DFT results

* Ni, (001) surface plane, t_film = 5.3 Å: r2SCAN meta-GGA E_vac − EF 4.96 eV [observed: work function = 5.22 eV ((001) face)]
* B2 FeRh (Pm-3m), (110) surface plane, t_film = 10.5 Å: DFT (PBEsol) E_vac − EF 4.95 eV
* hcp Sc (P6₃/mmc), (0001) surface plane, t_film = 20.6 Å: DFT-LDA E_vac − EF 3.60 eV [observed: Sc (hcp, P63/mmc): work function = 3.5 eV]
* B20 CoSi, (001) surface plane, t_film = 17.7 Å: rVV10 E_vac − EF 4.71 eV [observed: CoSi (P213): work function = 4.87 eV (polycrystal)]
* NbSSe, Bi substituting for Nb (Bi_Nb) in a sheet, 25% Bi-doped: DFT (PBEsol) (remark: doubtful) E_vac − EF 5.68 eV
* GeSiTi (Fdd2), (100) surface plane, t_film = 3.7 Å: r2SCAN meta-GGA E_vac − EF 4.03 eV
* MnP-type NiSi, (001) surface plane, t_film = 8.3 Å: DFT (PBE) E_vac − EF 4.32 eV [observed: NiSi (Pnma): work function = 4.7 eV]
* AlNi, (110)-cut slab, ~10 Å thick, outermost Al replaced by In: RPBE E_vac − EF 3.57 eV
* TaW₂ (Fmmm), (010) surface plane, t_film = 4.6 Å: DFT (PBE) E_vac − EF 4.64 eV
* CFe₂SiTh (Cmcm), (100) surface plane, t_film = 5.8 Å: r2SCAN+rVV10 (remark: doubtful) E_vac − EF 3.97 eV
* C₆Ta₅V (C2/m), (100) surface plane, t_film = 13.2 Å: r2SCAN meta-GGA E_vac − EF 3.48 eV
* MoReS₄ (Cm), 2D slab, 2 monolayers: PBE+D3(BJ) E_vac − EF 4.43 eV
* AlRu, (110)-cut slab, ~11 Å thick, outermost Al replaced by Si: r2SCAN+SOC E_vac − EF 4.76 eV
* CoMn (Pm-3m), (110) surface plane, t_film = 6.0 Å: r2SCAN meta-GGA (remark: doubtful) E_vac − EF 4.44 eV
* Ca, (110)-cut slab, with a thickness of about 10 Å: DFT (PBEsol) E_vac − EF 2.87 eV
* In, (110)-cut slab, ~13 Å thick, outermost In replaced by Ag: DFT-LDA E_vac − EF 4.56 eV